Calculated properties

Formula  Symmetry  Case  Theory  Remark  Result
Ba2Ag3In6  P-62m  (10-10) surface, 22.3 Å film  r²SCAN  -  calculated band gap 0.00 eV
trirutile-type nickel antimonate  -  -  HISS  -  magnetic moment 0.22 μB/atom
SrMgSn  Pnma  (0 0 1)-oriented surface, 17.5 Å thick layer  HSE06  -  calculated smallest direct gap 0.337 eV
In₃GaTe₂S₂  Pm  -  PET-OMAD-S+D3(BJ) (machine-learned potential)  -  formation energy -0.34 eV/atom
Y₄N₃  Pm3̄m  -  r²SCAN+D3(BJ)-ATM  -  density of states within about 0.4 eV of the Fermi level 0.333 states/eV per atom
Sr2AuSb  Fm-3m  (110) surface, 5.5 Å film  HSE06  -  mean distance to the nearest neighbour 3.242 Å; distance between the film's outermost nuclei 2.757 Å; shortest distance between two atoms 3.196 Å
Cu3PSe4  Pmn21  Sn substituting for Cu (site 1 of 2), 1 in 12  mBEEF  doubtful: it includes the strain energy of another functional's geometry  substitution energy 1.46 eV
NbRh  Pmma  substitutional In impurity at the Rh site (site 1 of 2), 1 out of 12  v2-sregTM  -  density of states within about 0.4 eV of the Fermi level 0.856 states/eV per atom
FrRuF6  R-3m  neutral Cu interstitial, 24-atom cell  TASK  -  net spin moment of the cell 8 μB; largest spin moment on one atom 2.250 μB
Sc₂AsTe  R3̄m  (101̄0)-oriented surface, 11.3 Å thick layer  r²SCAN+rVV10  -  surface energy 1.53 J/m2
Pd₂Au₃Sn₂  C2/m  (0 0 1)-oriented surface, 7.7 Å thick layer  r²SCAN  -  surface energy 0.88 J/m2
LiBa₂AgP₂  P6̄m2  (112̄0)-oriented surface, 11.1 Å thick layer  r²SCAN+D3(BJ)-ATM+SOC  -  ionization potential 3.30 eV
FeNi4  C2/m  (100) surface, 10.7 Å film  PBEsol  -  mean distance to the nearest neighbour 2.409 Å; distance between the film's outermost nuclei 9.694 Å; shortest distance between two atoms 2.375 Å
Ti4Nb3Pt2  -  (10-10) film, about 8 Å thick (on the ordered crystal's own axes), with Ni for the outermost Pt  r²SCAN  -  calculated band gap 0.00 eV
GeSi2  P2/m  -  r²SCAN  -  lattice constant a 6.748 Å; lattice constant b 3.901 Å; lattice constant c 9.542 Å
γ-indium monoselenide  -  -  rVV10  -  volume 30.6 Å³/atom
stannite-type Cu₂HgSnTe₄  -  substitutional Co impurity at the Hg site, 1 out of 4  HSE06  -  calculated gap between filled and empty levels 0.193 eV; net spin moment of the cell 3 μB; largest spin moment on one atom 2.530 μB
CsTlO2  R-3m  (11-20) surface, 5.3 Å film  MACE-MPA-0+D3(BJ) (machine-learned potential)  -  surface energy 0.44 J/m2
Pd₃Ag₂Sn  P2/m  substitutional Zn impurity at the Pd site (next to 6 Ag, 4 Pd and 2 Sn), 1 out of 12  PBEsol  -  density of states within about 0.4 eV of the Fermi level 0.350 states/eV per atom
PtNi₄Cu₄  I4/mmm  (1 0 0)-oriented surface, 7.6 Å thick layer  r²SCAN  doubtful  work function 4.23 eV
SrCaAuZn  Amm2  -  PBEsol  -  formation energy -0.48 eV/atom
Ni₆SiS₂  I4mm  (1 0 0)-oriented surface, 6.9 Å thick layer  PBEsol  -  surface energy 1.39 J/m2
VRhSb  F4̄3m  neutral Sb on the Rh site, 24-atom supercell, elemental reference states  LDA  doubtful: it includes the strain energy of another functional's geometry  formation energy 4.62 eV
BaAu2O2  I41/amd  -  r²SCAN  -  lattice constant a 6.006 Å; lattice constant c 10.61 Å
Ti₁₀Sn₇  P3̄1m  -  PBEsol  -  elastic constant C33 218.6 GPa; elastic constant C44 54.79 GPa; Poisson's ratio (Hill average) 0.286; longitudinal speed of sound in a polycrystal 5.311 km/s; transverse speed of sound in a polycrystal 2.909 km/s; elastic Debye temperature 364.4 K
Ba₂AlSiP  P1̄  neutral vacant P site, 30-atom supercell, elemental reference states  HSE06  doubtful: it includes the strain energy of another functional's geometry  formation energy 2.24 eV
AgAuIn₂O₄  P2/m  -  LDA  doubtful: it includes the strain energy of another functional's geometry  energy of mixing from AgInO2 and AuInO2 in the R-3m structure -9.103 meV/atom
YAuBi₂  C2/m  -  HSE06  -  density of states within about 0.4 eV of the Fermi level 0.336 states/eV per atom
PdAg₂  I4/mmm  (0 0 1)-oriented surface, 5.9 Å thick layer  SCAN+rVV10  -  density of states within about 0.2 eV of the Fermi level 0.343 states/eV per atom
Hf2Ni4ZnGa  -  (10-10) film, about 10 Å thick  HSE06  -  work function 3.75 eV
SrMoF6  R-3  -  LDA  -  spin polarisation near the Fermi level 99.66 %; largest spin moment on one atom 1.632 μB
Ag₂H₂OFI  P2₁  substitutional S impurity at the F site, 1 out of 4  evGW0@r²SCAN  -  calculated gap between filled and empty levels 1.450 eV